Computed values

[PBEsol at r2SCAN's lattice] cubic Y2O3 (Ia-3), Ge on Y's site next to N on O's site, charge -2, C1 symmetry: nitrogen–germanium bond distance in the defect center = 1.868 angstrom